Within HSE06 hybrid DFT, a B interstitial in baddeleyite-type HfO2 (spin-polarized, total moment 0 μB at charge state -1 and 1 μB at charge state -2) (remark: one charge is never the lowest (negative U); from an extrapolated curve; such values missed their lab check) is found to have a relaxation energy (charge -2, from the geometry of charge -1) of 1.39 eV and a Huang Rhys factor (charge -2, from the geometry of charge -1) of 37.